Within LDA, SnAs₄Se₇ (space group P3̄m1) is found to have a computed energy gap of 0.0 eV. Within PBEsol, Y₂LuHf₃Ir₆ (space group Immm) is found to have a computed energy gap of 0.0 eV. FeNi₂S₄ (space group C2/m) was studied in r2SCAN (remark: doubtful: it relaxed to a cell whose proportions differ from the given one's by over 8%), where its computed energy gap equals 0.0 eV. SrCuMnGe₂ (space group I4̄m2) (uniaxial ε_[001] = +3%, ε⊥ = 0) was studied in LDA, where its computed energy gap equals 0.0 eV.